DFT results

## AuGaSSe (space group R3m), on the lattice of AuSbSSe
PBE+D3(BJ) results
mean distance from the Ga site to its 7 nearest neighbours: 2.664 Å